Task: estimate the r2SCAN meta-GGA result for ScSnF₇ (space group P2₁).
Answer: electron band mass 1.20 m0

Task: estimate the r2SCAN meta-GGA result for Pt₂Sn (space group Pnma).
Answer: bare plasma frequency ω_pl 4.68 eV, v_F,rms 7.49 ×10⁵ m/s, λ × ρ_0 17.8 ×10⁻¹⁶ Ω m², ħω_p,min 4.29 eV, plasma frequency along the direction where it is highest 5.21 eV and ρ × λ (best axis) 15.1 ×10⁻¹⁶ Ω m²

Q: What does r2SCAN meta-GGA give for Rb₂TlNpF₈ (space group I-4m2)?
A: The Np-site μ_spin magnitude (incl. SOC) is 1.69 μ_B and the net spin moment μ_S from a spin-orbit calculation is 1.88 μB per formula unit.

Q: What does r²SCAN shifted to the HSE06 gap + SOC give for Li₃BiI₆ (space group C2)?
A: The long-wavelength index of refraction is 2.40, the ε_inf is 5.74, the n(589 nm) is 2.78, the birefringence Δn at long wavelengths is 0.056, the Δn at 589 nm is 0.099 and the energy at which direct absorption first reaches 1 per micrometre is 2.48 eV.

Q: What does r2SCAN meta-GGA give for Ba₂Sr₃Ga₄ (space group P2₁/c)?
A: The 5p orbital population per Ba atom (occupied states) is 6.0, the occupied Ba 5p band center relative to the Fermi level is -14.13 eV, the 4s orbital population per Ga atom (occupied states) is 1.5, the occupied Ga 4s band center relative to the Fermi level is -5.75 eV, the 4p orbital population per Ga atom (occupied states) is 3.0 and the occupied Ga 4p band center relative to the Fermi level is -1.22 eV.

Task: estimate the r2SCAN meta-GGA result for TlGa₂F₉ (space group P321).
Answer: energy above hull (E_hull) 25 meV per atom, atomisation energy per atom 3.88 eV atom⁻¹, theoretical density 5.62 g/cc and heat of formation with spin-orbit effects included -2.567 eV atom⁻¹

Q: What does r2SCAN meta-GGA give for Tl₄Mo₅O₁₇ (space group P-1)?
A: The electron band mass is 14.00 m0.

Q: What does r2SCAN meta-GGA give for Sr₂Au₆GaSn (space group Pmmn)?
A: The average volume of strontium atoms by Bader partitioning is 19.9 Å3, the average volume of gold atoms by Bader partitioning is 26.5 Å3, the average volume of gallium atoms by Bader partitioning is 15.4 Å3 and the average volume of tin atoms by Bader partitioning is 24.9 Å3.